| formula | space group | case | observed | theory | remark | result |
|---|---|---|---|---|---|---|
| YbCuAl2 | C2/m | Zr substituting for Yb (20-fold site), 1 in 9 | - | PBEsol | doubtful: two programs disagree under PBEsol | average DOS within approximately ±0.4 eV of the Fermi level 2.304 states/eV per atom |
| Ta1 Ti2 Zn1 | P4/mmm, No. 123 | (110)-oriented surface, film thickness 4.5 Å | - | BEEF-vdW | - | electron work function 4.4 eV |
| LiNbO2 | P63/mmc | Pt substituting for Li, 1 in 8 | - | r2SCAN | - | mean distance between the dopant and its 6 nearest neighbours 2.499 Å; lattice volume change on a per-atom basis 12.66 % |
| Al1 Ga3 P4 | C2221, No. 20 | In replacing Ga (site 1 of 2), sublattice concentration 1/12 | - | r2SCAN+rVV10 | doubtful: it includes the strain energy of another functional's geometry | substitution energy E_sub 0.5 eV |
| Mg2 S1 Se1 | Pmmn, No. 59 | (100)-oriented surface, film thickness 3.8 Å | - | HSE06@PBE | - | electron affinity χ 3.2 eV |
| Cu2 Hg1 S2 Se2 Sn1 | C2, No. 5 | neutral Sn-on-Hg antisite defect, 32-atom supercell, referenced to the pure elements | - | PBEsol | - | formation enthalpy 0.4 eV |
| C2 Hf1 P2 Zr5 | Amm2, No. 38 | - | - | PET-OMAD-S (machine-learned potential) | - | heat of formation -1.2 eV per atom |
| Ta2Si | I4/mcm | Nb substituting for Si, 1 in 8 | - | r2SCAN | - | average DOS within approximately ±0.4 eV of the Fermi level 0.699 states/eV per atom |
| MnFe14Ge | Cmmm | neutral Fe vacancy (site 6 of 6), 32-atom cell, from the pure elements | - | PBEsol | - | formation enthalpy 2.0 eV |
| Co1 Pt2 Rh6 | C2/m, No. 12 | (100)-oriented surface, film thickness 16.2 Å | - | r2SCAN | - | surface formation energy 2.6 J/m2 |
| Br6 Cs1 Li2 Y1 | P1, No. 1 | neutral Br vacancy (site 6 of 6), supercell of 30 atoms | - | HSE06 | - | mean outward relaxation of the nearest neighbours around the defect -0.202 Å; maximum change in position of a host atom 0.342 Å |
| Ca2Pb2TeS3 | I4/mmm | - | - | PBEsol | doubtful | orientationally averaged electronic relative permittivity ε_r,∞ 11.34; n_avg (long-wavelength limit, mean over directions) 3.368 |
| Ag1 Ge2 Sr2 | C2/m, No. 12 | neutral C at an interstitial site, supercell of 30 atoms | - | PBEsol | - | average DOS within approximately ±0.4 eV of the Fermi level 0.359 states/eV per atom |
| Bi1 Ca2 Mg1 Sb1 | Cmc21, No. 36 | (100)-oriented surface, film thickness 9.4 Å | - | HSE06 | - | average distance from each atom to its closest neighbor 2.947 Å; z_max − z_min of the slab's atomic positions 7.718 Å; smallest interatomic separation 2.753 Å |
| Al1 Ca2 O4 | I4/mmm, No. 139 | neutral Ca self-interstitial, 35-atom supercell, referenced to the pure elements | - | LDA | doubtful: it includes the strain energy of another functional's geometry | formation enthalpy -4.4 eV |
| Mo1 S2 Te2 W1 | Pm, No. 6 | ultrathin sheet, 1 monolayer | - | HSE06 | - | IP 5.3 eV |
| Co1 Mn4 Ti5 | P4/mmm, No. 123 | - | - | r2SCAN | doubtful | average DOS within approximately ±0.4 eV of the Fermi level 0.771 states/eV per atom; spin polarization near the Fermi level -55.30 %; highest spin moment of any atom 2.051 Bohr magnetons |
| In2AsBi | I-42d | (110) surface, 9.2 Å film | - | r2SCAN+D3(BJ) | - | IP 4.7 eV |
| Cs1 F6 H1 Pt1 | C2, No. 5 | Fe replacing Pt, sublattice concentration 1/4 | - | r2SCAN+rVV10 | - | substitution energy E_sub -3.6 eV |
| Co1 La6 Rh1 | R-3, No. 148 | Ni replacing Rh, sublattice concentration 1/4 | - | BLYP | - | average DOS within approximately ±0.4 eV of the Fermi level 1.286 states/eV per atom |
| Ge1 Se3 Sn1 | P21/c, No. 14 | ultrathin sheet, 1 monolayer | - | HSE06 | doubtful: it includes the strain energy of another functional's geometry | heat of formation -0.4 eV per atom |
| Co1 Ga4 Rh3 | P4/mmm, No. 123 | neutral Rh vacancy (14-fold site), supercell of 32 atoms | - | r2SCAN | - | average DOS within approximately ±0.4 eV of the Fermi level 0.323 states/eV per atom; spin polarization near the Fermi level 15.50 %; highest spin moment of any atom 1.097 Bohr magnetons |
| As7 B3 Ga4 | Cm, No. 8 | neutral Ga vacancy (site 1 of 4), 42-atom supercell, referenced to the pure elements | - | r2SCAN | doubtful | formation enthalpy 2.1 eV |
| Mg2Co3O8 | C2/m | - | - | r2SCAN | - | theoretical E_gap 0.1 eV |
| Br6 Mg2 Mn1 | P-31m, No. 162 | - | - | DD-RSH-CAM | - | theoretical E_gap 6.4 eV |
| Hf1 Ir1 Rh1 Sc1 | F-43m, No. 216 | neutral Rh vacancy, 32-atom supercell, referenced to the pure elements | - | HSE06 | doubtful: it includes the strain energy of another functional's geometry | formation enthalpy 1.5 eV |
| Ge1 Ni1 Ta1 | P-62m, No. 189 | neutral Ni-on-Ge antisite defect (next to 6 Ni and 3 Ta), 27-atom supercell, referenced to the pure elements | - | MACE-MPA-0 (machine-learned potential) | - | formation enthalpy 0.1 eV |
| hafnium oxide | C2/m, No. 12 | (001)-oriented surface, film thickness 8.1 Å | HfO2 (phase not stated): electron affinity 2.5 eV | r2SCAN | - | electron affinity χ 3.6 eV |
| Co3 Fe1 Ga2 | P4/mmm, No. 123 | (110)-oriented surface, film thickness 8.0 Å | - | HSE06 | doubtful | electron work function 4.7 eV |
| Pd3 Pt2 Y1 | R-3m, No. 166 | (0001)-oriented surface, film thickness 14.0 Å | - | PBEsol | - | surface formation energy 1.6 J/m2 |
| WMo3N2 | P-4m2 | neutral Mo vacancy (site 3 of 3), 24-atom cell, from the pure elements | - | rVV10 | doubtful: it includes the strain energy of another functional's geometry | formation enthalpy 0.5 eV |
| Ga1 Mn1 Rh2 | Fm-3m, No. 225 | (110)-oriented surface, film thickness 4.2 Å | - | r2SCAN+rVV10 | - | electron work function 4.7 eV |